DFT results

RbFe2S3 (Cmcm) by r2SCAN meta-GGA -> EFG Vzz (Rb) 0.92 ×10²¹ V/m², EFG asymmetry parameter η at the Rb site 0.18, magnitude of the Rb quadrupole coupling constant 2.96 MHz, highest Rb NQR frequency 1.49 MHz, EFG Vzz (Fe) 3.05 ×10²¹ V/m², EFG asymmetry parameter η at the Fe site 0.49
Ba5TeS4 (C2/m) by r2SCAN+rVV10 -> C46 -9.6 GPa
Fe4RhPd5 (C2/m) by r2SCAN meta-GGA -> average volume per atom 13.9 Å3/atom
Sr11Re4O24 (I41/a) by r2SCAN meta-GGA -> VBM offset between the two spin channels 2.34 eV, opposite-spin CBM relative to the overall CBM 0.08 eV
Cu2AsF6 (C2/c) by r2SCAN+U+rVV10 -> 3d-projected local density of states at the Fermi level per eV per copper atom 0.87, 4s-projected local density of states at the Fermi level per eV per arsenic atom 0.004, 4p-projected local density of states at the Fermi level per eV per arsenic atom 0.021, 2p-projected local density of states at the Fermi level per eV per fluorine atom 0.048
orthorhombic germanium disulfide by r2SCAN+rVV10 shifted to the HSE06 gap -> n(0) 2.26, ε_inf 5.10, n at 589 nm 2.36, long-wavelength birefringence 0.052, optical anisotropy Δn (589 nm) 0.065, Abbe no. 17; vs experiment: refractive index 2.3 (orthorhombic, single crystal, greatest principal value, yellow light)
Ti2CP (P6_3/mmc) by r2SCAN meta-GGA -> E_form -1.13 eV atom⁻¹
Sc2SnP (Cmcm) by r2SCAN meta-GGA -> average volume per atom 21.5 Å3/atom